{"compound": "a bilayer of boron phosphide on WSSe (S-W-Se from the bottom) sliding from AbA Bc to AbA Ca stacking", "system": "sites lettered from the bottom, anions in capitals, strained to a common lattice", "method": "rev-vdW-DF2", "remark": "not checked against measurements; sensitive to the choice of valence shells", "interlayer binding energy (in AbA Bc stacking) [meV/Å²]": 22.80}
{"compound": "SnSSe/ZrSe2 heterobilayer (SnSSe on top, ordered Se-Sn-S from the bottom) under interlayer sliding from AbC AbC to AbC BcA stacking", "system": "bottom-up stacking notation, uppercase anions, strained into a commensurate 1×1 cell", "method": "r2SCAN+rVV10", "remark": "not checked against measurements", "AbC AbC stacking interlayer binding energy [meV Å⁻²]": 17.13, "sliding energy barrier from AbC AbC stacking [meV per unit cell]": 22.34, "sliding energy barrier per unit area, starting from AbC AbC stacking [meV Å⁻²]": 1.822, "Eb for sliding from AbC BcA stacking [meV per unit cell]": 7.99, "ideal interlayer shear strength for sliding from AbC AbC stacking [MPa]": 368}
{"compound": "6-layer stack of BN in Ab Ca Bc Ca Ab Bc stacking", "system": "site order: bottom to top, uppercase = anion", "method": "r2SCAN+rVV10", "remark": "not checked against measurements", "interlayer binding energy Eb per interface [meV Å⁻²]": 21.71}
{"compound": "monolayer WS2 sandwiched between two MoS2 monolayers in AbA BcB CaC registry (lettered from the bottom)", "system": "bottom-up stacking notation, uppercase anions, strained into a commensurate 1×1 cell", "method": "rev-vdW-DF2", "remark": "not checked against measurements; this method probably binds layers somewhat too strongly", "interlayer binding energy Eb per interface [meV Å⁻²]": 22.46}
{"compound": "Ga2Te3 bilayer of the α-In2Se3 type, fourfold side down over fourfold side up, going from AcBbA BcCaB to AcBbA CaAbC stacking by sliding", "system": "site order: bottom to top, uppercase = anion", "method": "rev-vdW-DF2", "remark": "not checked against measurements; rough, as the gap is nearly or fully closed; a layer's own planes slip at some shifts, so it may keep its form only by symmetry; sensitive to the choice of valence shells", "layer-layer binding energy [meV Å⁻²]": 16.30}
{"compound": "few-layer WSe2 (N = 3, stacking order AbA BcB CbC)", "system": "site order: bottom to top, uppercase = anion", "method": "rev-vdW-DF2", "remark": "not checked against measurements; sensitive to the choice of valence shells", "interlayer binding energy Eb per interface [meV Å⁻²]": 22.72}
{"compound": "bilayer of GaSe-type Ga2SeTe (Te-Ga-Ga-Se from the bottom) on GaSe-type Ga2SeTe (Se-Ga-Ga-Te from the bottom) sliding from AbbA BaaB to AbbA CbbC stacking", "system": "site order: bottom to top, uppercase = anion", "method": "rev-vdW-DF2", "remark": "not checked against measurements; sensitive to the choice of valence shells", "interlayer binding energy (in AbbA BaaB stacking) [meV/Å²]": 16.55, "sliding barrier out of AbbA BaaB stacking [meV per unit cell]": 21.04, "sliding barrier per area (out of AbbA BaaB stacking) [meV/Å²]": 1.560, "barrier to slide out of AbbA CbbC stacking [meV per unit cell]": 13.72, "peak interlayer shear stress (out of AbbA BaaB stacking) [MPa]": 317}
{"compound": "one layer of GaS placed on one layer of In2Se3 in its polar α phase", "system": "2×2 on √3×√3 R30°, polar layer lattice-matched by strain and polarized away from GaS, contact on its octahedral side", "method": "rev-vdW-DF2", "remark": "not checked against measurements; sensitive to the choice of valence shells", "layer-layer binding energy [meV Å⁻²]": 12.82, "vertical separation between the closest atomic planes of neighboring layers [Å]": 3.340}
{"compound": "a bilayer of GaSe-type Ga2SSe (S-Ga-Ga-Se from the bottom) on H-MoTe2 sliding from AbA BccB to AbA CaaC stacking", "system": "sites lettered from the bottom, anions in capitals, strained to a common lattice", "method": "r2SCAN+rVV10", "remark": "not checked against measurements", "interlayer binding energy (in AbA BccB stacking) [meV/Å²]": 17.71, "sliding barrier (out of AbA BccB stacking) [meV per unit cell]": 19.89, "sliding barrier per area (out of AbA BccB stacking) [meV/Å²]": 1.772, "sliding barrier (out of AbA CaaC stacking) [meV per unit cell]": 10.02}
{"compound": "antiparallel HfS2 bilayer undergoing an interlayer translation from the AbC AcB to the AbC BaC registry", "system": "site order: bottom to top, uppercase = anion", "method": "optB86b-vdW", "remark": "not checked against measurements; this method probably binds layers somewhat too strongly", "layer-layer binding energy [meV Å⁻²]": 20.71, "energy barrier to lateral sliding of the layers [meV per unit cell]": 11.67, "sliding barrier per area ΔE/A [meV Å⁻²]": 1.033}
{"compound": "parallel-stacked bilayer CaI2 sliding from AbC AbC to AbC BcA", "system": "site order: bottom to top, uppercase = anion", "method": "optB86b-vdW", "remark": "not checked against measurements; sensitive to the choice of valence shells", "AbC AbC stacking interlayer binding energy [meV Å⁻²]": 13.87, "sliding energy barrier from AbC AbC stacking [meV per unit cell]": 19.82, "sliding energy barrier per unit area, starting from AbC AbC stacking [meV Å⁻²]": 1.157, "Eb for sliding from AbC BcA stacking [meV per unit cell]": 14.69, "ideal interlayer shear strength for sliding from AbC AbC stacking [MPa]": 221}
{"compound": "ML ZrS2/ML Al2Se3 vdW heterostructure (Al2Se3 in the polar α-In2Se3 phase)", "system": "1×1/1×1 interface, polar sheet strained to commensurability, its P toward ZrS2, contact on its CN = 4 side", "method": "optB86b-vdW", "remark": "not checked against measurements; rough, as the gap is nearly or fully closed; sensitive to the choice of valence shells", "layer-layer binding energy [meV Å⁻²]": 23.36, "vertical separation between the closest atomic planes of neighboring layers [Å]": 3.040}